Compound  System  Method  Remark  Result
freestanding (001)-oriented film of TiO2 in the α-PbO2 structure (Pbcn, 5 cation layers thick)  orientation given in the axes of a 4.5 × 5.5 × 4.9 Å cell, both faces clean  r2SCAN+rVV10  not checked against measurements  layer-averaged bond length for cation layer 1 (layer 1 outermost, both faces averaged) 1.879 angstrom; layer-averaged bond length for cation layer 2 (layer 1 outermost, both faces averaged) 1.939 angstrom; layer-averaged bond length for cation layer 3 (layer 1 outermost, both faces averaged) 1.937 angstrom
amorphous InGaZnO4  In atom (bonded to 6 O; 3.47 Å from the defect) at interstitial H (charge -1; as H on metal; nearest metals Zn at 1.7 Å, In at 2.1 Å, Zn at 2.9 Å, Ga at 3.0 Å and In at 3.2 Å)  HSE06 on r2SCAN geometries  such values missed their lab check, which had only other elements; a learned potential made the glass; usually not the lowest form at this charge; includes a lasting rearrangement of the glass  nuclear quadrupole interaction constant C_Q(¹¹⁵In) -134 MHz